First-principles data

At the LAK on r2SCAN geometries level, an In atom (neighbours O at 2.05, 2.08, 2.13, 2.15 and 2.20 Å; nearest metal Zn at 2.98 Å; 3.14 Å from the defect) at an O vacancy holding one H (charge 0; as H on metal; the missing O was bonded to 1 In, 1 Ga and 2 Zn; nearest metals Zn at 2.0 Å, Zn at 2.0 Å, Ga at 2.5 Å, In at 2.6 Å and Ga at 3.3 Å) in InGaZnO4 in the amorphous phase (remark: not checked against measurements; a learned potential made the glass; the isotropic part lacks core polarization; this form is never the stable one in HSE06) shows an A_iso(¹¹⁵In) of 41.7 MHz, a ¹¹⁵In A-tensor principal value (smallest by absolute value) of 37.9 MHz, a principal ¹¹⁵In hyperfine coupling constant of intermediate magnitude of 38.4 MHz and a strongest principal hyperfine coupling to the indium-115 nucleus of 48.7 MHz.